| Crystal | System | Functional | Remark | ¹⁷O QCC (C_Q) [MHz] |
|---|---|---|---|---|
| a-InGaZnO (In:Ga:Zn = 4:1:1) | O atom (bonded to 2 In and 1 Ga; 3.59 Å from the defect) at interstitial H (charge -1; as a hydroxyl; nearest metals Ga at 2.3 Å, In at 2.4 Å, In at 2.6 Å, Zn at 2.7 Å and In at 2.7 Å) | LAK on r2SCAN geometries | such values missed their lab check; a learned potential made the glass; metals trap two of the electrons, and in HSE06 such forms are almost never as stable as charge +1 | 5.16 |